{"formula": "triclinic Cu6Cr3RhMo4O24", "sg": "P1", "xc": "DFT-r2SCAN", "net magnetic moment μ [μB/atom]": 0.08}
{"formula": "WMoTe2S2", "sg": "Pmc21", "xc": "r2SCAN+rVV10", "net magnetic moment μ [μB/atom]": 0.00}
{"formula": "vaterite-type erbium orthoborate", "sg": "C2/c", "xc": "DFT-r2SCAN", "remark": "4f moments left out", "net magnetic moment μ [μB/atom]": 0.00}
{"formula": "rhombohedral Ca2Pt3O8", "sg": "R-3m", "xc": "DFT-HSE06", "net magnetic moment μ [μB/atom]": 0.00}
{"formula": "TlAlGeO4", "sg": "Pna21", "xc": "DFT-HSE06", "net magnetic moment μ [μB/atom]": 0.00}
{"formula": "monoclinic Ta2W3Si10", "sg": "C2/m", "xc": "DFT-r2SCAN", "net magnetic moment μ [μB/atom]": 0.00}
{"formula": "orthorhombic CsTi4Ge2Si2Te4", "sg": "Cmm2", "xc": "DFT-r2SCAN", "net magnetic moment μ [μB/atom]": 0.00}
{"formula": "Mg3B7", "sg": "P6/m", "xc": "DFT-r2SCAN", "net magnetic moment μ [μB/atom]": 0.00}
{"formula": "AgScS2", "sg": "Fd-3m", "xc": "r2SCAN+rVV10", "net magnetic moment μ [μB/atom]": 0.00}
{"formula": "Mg3CdS4", "sg": "Pm-3m", "xc": "DFT-HSE06", "net magnetic moment μ [μB/atom]": 0.00}
{"formula": "2H-tungsten ditelluride", "xc": "DFT-HSE06", "net magnetic moment μ [μB/atom]": 0.00}
{"formula": "tetragonal HfZrN2", "sg": "P4/mmm", "xc": "DFT-r2SCAN", "net magnetic moment μ [μB/atom]": 0.00}
{"formula": "monoclinic BaTeF", "sg": "P2_1/c", "xc": "DFT-r2SCAN", "net magnetic moment μ [μB/atom]": 0.00}
{"formula": "tetragonal Be2SiS4", "sg": "I-42m", "xc": "DFT-HSE06", "net magnetic moment μ [μB/atom]": 0.00}
{"formula": "AgPdO2", "sg": "Pmmm", "xc": "SCAN", "net magnetic moment μ [μB/atom]": 0.00}
{"formula": "HfNbN3", "sg": "R-3", "xc": "HSE06+D3", "net magnetic moment μ [μB/atom]": 0.00}